{"compound": "PtCuSn2", "space_group": "P-3m1", "method": "r2SCAN", "Fermi-level density of states g(E_F) in the presence of SOC [per eV per atom]": 0.34}
{"compound": "Ta2NiS5", "space_group": "Cmcm", "method": "r2SCAN+rVV10", "Fermi-level density of states g(E_F) in the presence of SOC [per eV per atom]": 0.09, "cohesive energy E_c including the spin-orbit interaction [eV/atom]": 5.55}
{"compound": "BiSbAs", "space_group": "C2/m", "method": "r2SCAN+rVV10", "Fermi-level density of states g(E_F) in the presence of SOC [per eV per atom]": 0.08}
{"compound": "YWC2", "space_group": "Pnma", "method": "r2SCAN", "Fermi-level density of states g(E_F) in the presence of SOC [per eV per atom]": 0.29, "cohesive energy E_c including the spin-orbit interaction [eV/atom]": 7.10}
{"compound": "V3Mo3Sb2", "space_group": "R32", "method": "r2SCAN", "Fermi-level density of states g(E_F) in the presence of SOC [per eV per atom]": 0.64}
{"compound": "ZrTaS4", "space_group": "C2/m", "method": "r2SCAN+rVV10", "Fermi-level density of states g(E_F) in the presence of SOC [per eV per atom]": 0.36, "cohesive energy E_c including the spin-orbit interaction [eV/atom]": 5.79}
{"compound": "1T-CrTe2", "method": "r2SCAN+rVV10", "Fermi-level density of states g(E_F) in the presence of SOC [per eV per atom]": 0.44}
{"compound": "BaIr2P2", "space_group": "I4/mmm", "method": "r2SCAN", "Fermi-level density of states g(E_F) in the presence of SOC [per eV per atom]": 0.50}
{"compound": "IrSn2", "space_group": "Fm-3m", "method": "r2SCAN", "Fermi-level density of states g(E_F) in the presence of SOC [per eV per atom]": 0.42}
{"compound": "TaGe2", "space_group": "P6222", "method": "r2SCAN", "Fermi-level density of states g(E_F) in the presence of SOC [per eV per atom]": 0.36}
{"compound": "MnTaTe4", "space_group": "C2/m", "method": "r2SCAN+rVV10", "Fermi-level density of states g(E_F) in the presence of SOC [per eV per atom]": 0.37}
{"compound": "Pu2TeCl2", "space_group": "R-3m", "method": "r2SCAN+rVV10", "Fermi-level density of states g(E_F) in the presence of SOC [per eV per atom]": 1.38}
{"compound": "KTl2ReBr8", "space_group": "P2/m", "method": "r2SCAN+rVV10", "Fermi-level density of states g(E_F) in the presence of SOC [per eV per atom]": 0.24}
{"compound": "NpAsSe", "space_group": "P21/m", "method": "r2SCAN", "Fermi-level density of states g(E_F) in the presence of SOC [per eV per atom]": 0.07}
{"compound": "Hf2Ni12P7", "space_group": "P-6", "method": "r2SCAN", "Fermi-level density of states g(E_F) in the presence of SOC [per eV per atom]": 0.33, "cohesive energy E_c including the spin-orbit interaction [eV/atom]": 5.05}
{"compound": "pyrite-type MnTe2", "method": "r2SCAN+rVV10", "Fermi-level density of states g(E_F) in the presence of SOC [per eV per atom]": 0.04}